Simulation summary

Compound & Case & Theory & Remark & Result \\
\hline
diamond(110) covered with H & neutral As atom on C's site, 1.07 nm² cell & rev-vdW-DF2//r2SCAN+rVV10 & r2SCAN+rVV10 missed its lab check; a carrier lies partly on the slab's underside; its electronic state is in doubt & subsurface segregation energy from the fifth to the second atomic plane (negative if favourable) -0.97 eV; total-energy difference E$_{3}$ − E$_{5}$ for segregation from the fifth to the third atomic layer -0.25 eV; ΔE$_{seg}$ from layer 5 to layer 4 (negative values favour segregation) -0.05 eV; segregation energy from the fifth atomic layer to the top atomic layer, with that site's H gone to the gas as ½ H2 (negative if favourable) -5.38 eV \\
clean GaN(11-20) & neutral Sb atom on N's site, 1.14 nm² cell & ωB97M-V//r2SCAN+rVV10 & r2SCAN+rVV10 missed its lab check; includes a rearrangement of the surface & subsurface segregation energy from the fifth to the second atomic plane (negative if favourable) -1.14 eV; total-energy difference E$_{3}$ − E$_{5}$ for segregation from the fifth to the third atomic layer -0.47 eV \\